At the level of a mean-field microkinetic model on r2SCAN+rVV10//rev-vdW-DF2 (worse than guessing on published processes), thermal ALD of NiAl on Al/Ni-terminated NiAl(110) from Ni(dmap)2, then Al(CH3)3, then H2 (doses: 10 Pa for 2 s then 100 Pa for 10 s then 100 Pa for 10 s, with 5 s purges, dmap: 1-dimethylamino-2-propoxide) (remark: this model missed its lab check; growth from the precursor alone may be false; the model has no sink for the precursor's carbon, so any that stays limits growth; saturation is unsure, as dense layers rebuild the surface; no growth of NiAl, with solid Al2O3 favoured; that may be false, as this functional puts deposition too far uphill; not yet steady) shows a net growth per cycle (GPC) of Al at 100 °C of 0.00 atoms/nm² and a net growth per cycle (GPC) of Ni at 100 °C of 0.024 atoms/nm².